First-principles data

crystal; symmetry; functional; largest unsigned sphere-projected magnetic moment among cobalt sites [μB]
ZrCoRuGa; F-43m; HSE06; 1.47
Sn2CoO5; Cmcm; HSE06; 2.57